First-principles data

At the r²SCAN with independent particles and HSE06's gap, at long wavelengths level, AsKMoO6 (Fddd, No. 70) shows an independent-particle birefringence Δn in the long-wavelength limit of 0.125 and an independent-particle refractive index in the long-wavelength limit of 1.82.